Computed values

compound  symmetry  lab value  functional  remark  bulk-to-shear modulus ratio  longitudinal wave speed cL [km/s]  sound velocity vT (shear mode) [km/s]  mean sound speed [km/s]  θD [K]  glass limit of κ_lat [W/(m·K)]
HfTa2Ir9  P4/mmm  -  r2SCAN meta-GGA  metallic, and in good metals electrons carry most of the heat  1.60  5.39  3.14  3.49  421  1.1
NaCoF3  Pnma  -  r²SCAN+U  -  2.28  5.55  2.92  3.26  428  1.2
Ni5 P2 Pd1  Immm, #71  -  r2SCAN meta-GGA  metallic, and in good metals electrons carry most of the heat  3.05  5.82  2.78  3.12  410  1.2
Ba5 In2 Sb6  Pbam, #55  -  r²SCAN+rVV10  -  1.57  3.38  1.98  2.20  195  0.36
Ca2 Pt1  Fm-3m, #225  -  r2SCAN meta-GGA  metallic, and in good metals electrons carry most of the heat  2.41  3.66  1.89  2.12  208  0.45
Fe8 La1 O24 Sr7  Pm-3m, #221  -  r²SCAN+U  metallic, and in good metals electrons carry most of the heat  1.69  7.27  4.18  4.64  612  1.7
Tl2Ba2CuO6  Cmce  Tl2Ba2CuO6 (phase not stated): Debye temperature = 240 K (calorimetric)  r2SCAN meta-GGA  -  1.94  4.06  2.25  2.50  295  0.75
C2 Dy1 Mo1  Pnma, #62  -  r2SCAN meta-GGA  metallic, and in good metals electrons carry most of the heat  1.85  6.32  3.54  3.94  500  1.4
Cu4AuGa2  Immm  -  r2SCAN meta-GGA  metallic, and in good metals electrons carry most of the heat  3.06  4.29  2.05  2.30  286  0.81
trichromium tetroxide (Cr3O4)  I4_1/amd, #141  -  r²SCAN+U  -  2.36  7.30  3.80  4.25  580  1.7
Au1 La4  I4/mmm, #139  Au1 La4 (amorphous, metallic glass): Debye temperature = 96 K  r2SCAN meta-GGA  metallic, and in good metals electrons carry most of the heat  1.90  2.91  1.62  1.80  166  0.33
Rh1 Sc2 Si2  C2/m, #12  -  r2SCAN meta-GGA  metallic, and in good metals electrons carry most of the heat  1.68  6.92  3.99  4.43  513  1.3